Simulation summary

- Y$_{3}$InO$_{6}$ [Ia-3, cubic], partner: Ag(001): a learned potential, on a structure that it relaxed and DFT didn't work of adhesion to Ag(001) by a learned potential, on a structure that it relaxed and DFT didn't 0.81 J/m², wetting ratio with Ag(001) by a learned potential, on a structure that it relaxed and DFT didn't 0.31, energy of the interface with Ag(001) by a learned potential, on a structure that it relaxed and DFT didn't 1.63 J/m²
- orthorhombic Cu$_{2}$SnTe$_{3}$(010)/orthorhombic GeAsSe(001) stack: r2SCAN+rVV10 shortest distance across 3.38 Å, interface dipole 0.0401 eV
- bilayer with WTeSe on top of Mo$_{0.75}$W$_{0.25}$Se$_{2}$: HSE06 with r2SCAN's spin-orbit shift calculated lower sheet's gap 1.78 eV, calculated upper sheet's gap 1.49 eV
- gallium arsenide/Al$_{0.1875}$Ga$_{0.8125}$As$_{0.8125}$P$_{0.1875}$ heterostructure, strained to GaAs (001): HSE06 + spin-orbit coupling electron barrier from the first layer into the second 0.214 eV, hole barrier from the first layer into the second 0.165 eV, calculated first layer's gap 1.30 eV, calculated second layer's gap 1.68 eV
- Si$_{0.5}$Ge$_{0.5}$/silicon heterostructure, strained to Si$_{0.5}$Ge$_{0.5}$ (001): HSE06 + spin-orbit coupling electron barrier from the first layer into the second -0.440 eV, hole barrier from the first layer into the second 0.264 eV, calculated first layer's gap 0.968 eV, calculated second layer's gap 0.793 eV; vs experiment: the interface of Si with Si0.5Ge0.5: conduction band offset 185 meV (Si0.5Ge0.5's edge is the higher, film, 298 K, strain-symmetrized superlattice, I-V transport), valence band offset 240 meV (Si0.5Ge0.5's edge is the higher, film, strained, on Si0.75Ge0.25 buffer, error 60 meV, in situ x-ray photoemission)
- cubic xenon(100)/cubic Ca$_{3}$BiN(100) stack: r2SCAN+rVV10 work of separation 0.133 J/m², shortest distance across 3.51 Å, interface dipole -0.469 eV
- Fm-3m TaN(100) on I4/mmm Ba3In2O6(001): r2SCAN+rVV10 shortest distance across 1.80 Å, interface dipole 1.02 eV
- monoclinic Gd$_{3}$BiO$_{3}$(100)/tetragonal InGaAs$_{2}$(100) [zincblende (110)] heterojunction: r2SCAN+rVV10 with HSE06 band edges (remark: 4f levels left out) valence offset (film less substrate) 1.24 eV, conduction offset (film less substrate) 1.30 eV
- bilayer with tin monoxide on top of MoSSe: r2SCAN+rVV10 with HSE06 band edges (remark: this method failed a lab check: barrier for holes) hole barrier from the lower sheet into the upper 0.575 eV
- lanthanum scandate/potassium tantalate heterostructure, strained to LaScO$_{3}$ (001): a dielectric-dependent hybrid + spin-orbit coupling hole barrier from the first layer into the second -0.0623 eV, calculated first layer's gap 6.17 eV, calculated second layer's gap 3.65 eV
- C-terminated Ti$_{3}$AlC(111) with a niobium(110) overlayer: r2SCAN+rVV10 work of separation 5.01 J/m², work of adhesion (at most twice the metal's surface energy) 4.96 J/m², contact angle 0 degrees, spacing 1.24 Å
- tetragonal thallium indium diselenide (100)/rhombohedral KNdTe$_{2}$(0001) stack: r2SCAN+rVV10 work of separation 0.248 J/m², shortest distance across 3.29 Å, interface dipole 2.07 eV